O vacancy with added N near the interface of SiO2 on Si3N4, a-Si3N4 side of interface 1, d = 0.2 Å
functional: HISS
remark: one site in one model; one charge is only metastable; the glass itself may hold the carrier; the same calculation in HSE06 missed its lab check
thermodynamic transition level ε(+1/0) relative to the valence band maximum of amorphous Si3N4: -0.04 eV